MgIn2AlSn2 (Ibam)
functional: r2SCAN+rVV10
remark: doubtful
density of states within about 0.4 eV of the Fermi energy: 0.302 states/eV per atom

HfTiCu3(100) slab (P4/nmm, #129), 4.8 Å slab
functional: DFT-r2SCAN
density of states within about 0.2 eV of the Fermi energy: 0.974 states/eV per atom

Ag2AuGaF6 (C2/m, #12), neutral Au-on-Ag antisite (Au_Ag), 30 atoms per supercell
functional: DFT-PBEsol
average outward breathing displacement of the defect's nearest neighbours: -0.004 Å
maximum atomic displacement in the host lattice: 0.075 Å

PtNi2Cu3 (P-6m2), (11-20) surface, 5.2 Å film
functional: DFT-HSE06
remark: doubtful: it includes the strain energy of another functional's geometry
E_surf: 1.21 J/m2